First-principles data

compound, system, method, remark, C_Q (e²qQ/h) of ¹⁷O [MHz]
amorphous InGaZnO4, "O atom (bonded to 1 In, 1 Ga and 2 Zn; 3.90 Å from the defect) at interstitial H (charge +1; as a hydroxyl; nearest metals Ga at 2.5 Å, Zn at 2.5 Å, Zn at 2.5 Å, Zn at 2.6 Å and Ga at 3.0 Å)", LAK on r²SCAN geometries, such values missed their lab check; a learned potential made the glass, -2.57